1. TiMoPtNi (space group Pmmm): PET-OMat-S (machine-learned potential) compression modulus 197 GPa
2. FeRh3AlGa (space group I4/mmm): PET-OMat-S (machine-learned potential) compression modulus 184 GPa
3. Mg6RhAg (space group I4/mmm): PET-OMat-S (machine-learned potential) compression modulus 51 GPa
4. ZnBr3 (space group C2): HSE06 compression modulus 4 GPa